Computed values

CeK3Pu2Se6 (space group C2/m, No. 12) was studied in r2SCAN+rVV10, where its potassium 3p occupation number per atom equals 6.0, its mean energy of the filled potassium 3p states measured from the valence band edge equals -14.41 eV, its cerium 5d occupation number per atom equals 1.7, its cerium 4f occupation number per atom equals 1.2, its mean energy of the filled cerium 4f states measured from the valence band edge equals -0.20 eV and its plutonium 6d occupation number per atom equals 2.0.